DFT results

ordered ZnTe₀.₅Se₀.₅ (space group I-42d) by HSE → calculated band gap 2.29 eV; vs experiment: ZnTe0.5Se0.5 (alloy, F-43m): band gap 2.3 eV
Ba16Cu32O31S (space group Imm2) by HSE → calculated band gap 2.60 eV
Ba24RuMo7O48 (space group P-1) by HSE → calculated band gap 1.58 eV
Cd₂ScSbO₆ (space group P2₁/c) by HSE → calculated band gap 3.70 eV
U₂Tc (space group Cmmm) by r²SCAN → calculated band gap 0.00 eV
Ga₂AlAsSe₃ (space group Cm) by DD-RSH-CAM with spin-orbit coupling → calculated band gap 1.65 eV
Ca₄Zr₄TiGe₇O₂₈ (space group P1) by HSE → calculated band gap 6.03 eV
Cu7Ag (space group Pmmm) by r²SCAN → calculated band gap 0.00 eV